When PH<sub>2</sub>(a) → PH(a) + H(a) on the Si-terminated (111) face of CoSi<sub>2</sub> is calculated with optB88-vdW//rev-vdW-DF2 (remark: the same calculation in rev-vdW-DF2 missed its lab check; the barrier may be too low, as DFT didn't follow the whole path), the forward activation barrier from the adsorbed reactant is 0.50 eV.